An N atom (bonded to 1 H at 1.02 Å and 3 Si at 1.87 to 1.94 Å; bonded to the added H; 1.0 Å into the 4H-SiC from the interface at the C face (000-1) of 4H-SiC) at interstitial H (charge +1; at the interface at the C face (000-1) of 4H-SiC) in a stack of 4H-SiC with a nitrided SiO$_{2}$ dielectric on its polar faces was studied in HSE06 ΔSCF (remark: atoms' shifts narrowly missed their lab check; one small model of the interface), where its N 1s BE (vs. 4H-SiC VBM, calibrated to one measured line) equals 398.77 eV.

Within r2SCAN ΔSCF on r2SCAN+rVV10 geometries, a surface N atom (bonded to 2 Si, and to Si of the adsorbate; 0.3 Å below the adsorbate-free surface's top heavy atom) beside reacted Si2Cl6 (split into Cl4Si2 (on N and Si) and 2 × Cl (on Si)) on bare (0001) face of beta-Si$_{3}$N$_{4}$ (coverage 0.67 per nm²) (remark: its lab check passed, but had no case like this; the surface is metastable, as it has a lower form; other products may be lower) is found to have an E$_{B}$(N 1s) (adsorbate-free surface E$_{vac}$ = 0, calibrated to one experimental line) of 403.07 eV, a binding energy offset of the nitrogen 1s photoemission peak from the substrate's own peak of 0.43 eV, an initial-state contribution to the N 1s core-level shift relative to the substrate peak of 0.56 eV and a final-state term of ΔE$_{B}$(N 1s) relative to the substrate peak of -0.13 eV.

An N atom (bonded to H, C and Si, and to Zr of the surface) of intact adsorbed SiH2(NHtBu)2 on clean m-ZrO$_{2}$($\bar{1}$11) (coverage 0.75 per nm²) was studied in r2SCAN ΔSCF on r2SCAN+rVV10 geometries (remark: its lab check passed, but had no case like this), where its E$_{B}$(N 1s) (adsorbate-free surface E$_{vac}$ = 0, calibrated to one experimental line) equals 403.56 eV.

An N atom (bonded to 2 C and Sn) of intact adsorbed Sn(NMe2)4 on clean MgO(100) slab (coverage 0.71 per nm²) was studied in PBEsol ΔSCF on r2SCAN+rVV10 geometries (remark: its lab check passed, but had no case like this), where its E$_{B}$(N 1s) (adsorbate-free surface E$_{vac}$ = 0, calibrated to one experimental line) equals 402.30 eV.